Calculated properties

Compound, Space group, System, Theory, VBM depth below vacuum [eV]
Cs2AgNbS4, Fddd, "(010) surface, 7.0 Å film", LDA, 4.65
monoclinic SrCF, "C2/m, no. 12", "(010) face, 8.1 Å thick film", r²SCAN+rVV10, 4.81
theta-Al2O3, -, "(100) face, 5.7 Å thick film", r²SCAN, 7.31
YMoN3, P21/m, "(110) surface, 11.9 Å film", mBEEF, 5.74